Computed values

r2SCAN+rVV10 run on EtSH adsorbed on amorphous HfO2 with 6.7 OH per nm², coverage 0.84 per nm², intact (remark: one small patch, and a learned potential made the glass) finished: shortest S_ads–Hf_surf bond distance = 2.97 Å